{"compound": "FeIrO6Zn", "space_group": "P-31c", "method": "r2SCAN meta-GGA", "mean spins with what they induce (Fe) [μB]": 3.94, "mean spins with what they induce (Ir) [μB]": 2.39}
{"compound": "HoO6ReSr2", "space_group": "Fm-3m", "method": "r2SCAN meta-GGA", "mean spins with what they induce (Re) [μB]": 1.97}
{"compound": "Gd(SO3)F", "space_group": "P21/m", "method": "r2SCAN meta-GGA", "mean spins with what they induce (Gd) [μB]": 7}
{"compound": "Co2NiAlC", "space_group": "P4/mmm", "method": "r2SCAN meta-GGA", "remark": "With all its spins parallel, the crystal lies 20 meV per spin above this order in r2SCAN, which is far more than in the model. So its spins don't follow the model, and none of these values can be relied on", "mean spins with what they induce (Co) [μB]": 0.82}
{"compound": "As2BaCoRh", "space_group": "I-4m2", "method": "r2SCAN meta-GGA", "mean spins with what they induce (Co) [μB]": 1.46}
{"compound": "Gd2Te4O11", "space_group": "C2/c", "method": "r2SCAN meta-GGA", "mean spins with what they induce (Gd) [μB]": 7}
{"compound": "IrPdV2", "space_group": "P4/mmm", "method": "r2SCAN meta-GGA", "remark": "With all its spins parallel, the crystal lies 7.5 meV per spin above this order in r2SCAN, which is far less than in the model. So its spins don't follow the model, and none of these values can be relied on", "mean spins with what they induce (V) [μB]": 0.66}
{"compound": "La2CoFeO6", "space_group": "Fm-3m", "method": "r2SCAN+U", "mean spins with what they induce (Fe) [μB]": 5}
{"compound": "Al3CrS6", "space_group": "R3", "method": "r2SCAN meta-GGA", "mean spins with what they induce (Cr) [μB]": 3}
{"compound": "CrRu2Zn", "space_group": "P4/mmm", "method": "r2SCAN meta-GGA", "mean spins with what they induce (Cr) [μB]": 0.86}
{"compound": "F6Fr2LiMo", "space_group": "Fm-3m", "method": "r2SCAN+U", "mean spins with what they induce (Mo) [μB]": 3}
{"compound": "AsFeMo", "space_group": "Pnma", "method": "r2SCAN meta-GGA", "remark": "With all its spins parallel, the crystal lies 55 meV per spin above this order in r2SCAN, which is far less than in the model. So its spins don't follow the model, and none of these values can be relied on", "mean spins with what they induce (Fe) [μB]": 1.78}
{"compound": "CoO14S2Tb2Te2", "space_group": "P-1", "method": "r2SCAN+U", "mean spins with what they induce (Co) [μB]": 3}
{"compound": "NaFe(SO4)2", "space_group": "C2/m", "method": "r2SCAN+U", "mean spins with what they induce (Fe) [μB]": 5}
{"compound": "CrGaNbO6", "space_group": "P4_2nm", "method": "r2SCAN+U", "mean spins with what they induce (Cr) [μB]": 2}
{"compound": "Ba2InTcO6", "space_group": "Fm-3m", "method": "r2SCAN meta-GGA", "mean spins with what they induce (Tc) [μB]": 1.99}
{"compound": "BaDy2NiO5", "space_group": "Immm", "method": "r2SCAN meta-GGA", "mean spins with what they induce (Ni) [μB]": 1.9}
{"compound": "CoMn3W2", "space_group": "R-3m", "method": "r2SCAN meta-GGA", "mean spins with what they induce (Mn) [μB]": 2.24, "mean spins with what they induce (Co) [μB]": 0.52}
{"compound": "IrNiRh", "space_group": "C2/m", "method": "r2SCAN meta-GGA", "mean spins with what they induce (Ni) [μB]": 0.67, "mean spins with what they induce (Rh) [μB]": 0.37}
{"compound": "C3Mn2Y2", "space_group": "C2/m", "method": "r2SCAN meta-GGA", "mean spins with what they induce (Mn) [μB]": 1.48}
{"compound": "F5FeMg", "space_group": "P2_1/c", "method": "r2SCAN+U", "mean spins with what they induce (Fe) [μB]": 5}
{"compound": "Cl6KRbTc", "space_group": "P-31c", "method": "r2SCAN+rVV10", "mean spins with what they induce (Tc) [μB]": 3}
{"compound": "RbMnAs2O7", "space_group": "P-1", "method": "r2SCAN+U", "mean spins with what they induce (Mn) [μB]": 4}
{"compound": "O10P3V2", "space_group": "P2_1/m", "method": "r2SCAN+U", "mean spins with what they induce (V) [μB]": 2.5}
{"compound": "Br2Cs2F4Ru", "space_group": "Fmmm", "method": "r2SCAN+rVV10", "mean spins with what they induce (Ru) [μB]": 2}
{"compound": "Ba2ZnCoO2Te2", "space_group": "P3m1", "method": "r2SCAN meta-GGA", "mean spins with what they induce (Co) [μB]": 2.87}
{"compound": "La2Mn2C3", "space_group": "C2/m", "method": "r2SCAN meta-GGA", "mean spins with what they induce (Mn) [μB]": 1.6}
{"compound": "211 MAX phase AlCCr2", "method": "r2SCAN meta-GGA", "mean spins with what they induce (Cr) [μB]": 1.38}
{"compound": "In3Sc2", "space_group": "P4/m", "method": "r2SCAN meta-GGA", "mean spins with what they induce (Sc) [μB]": 0.15}
{"compound": "F9Fe2K3Zn", "space_group": "C2", "method": "r2SCAN+U", "mean spins with what they induce (Fe) [μB]": 4}
{"compound": "ScIr3B2", "space_group": "P6/mmm", "method": "r2SCAN meta-GGA", "mean spins with what they induce (Sc) [μB]": 0.31}
{"compound": "CrK2NaO4", "space_group": "I-4", "method": "r2SCAN+U", "mean spins with what they induce (Cr) [μB]": 1}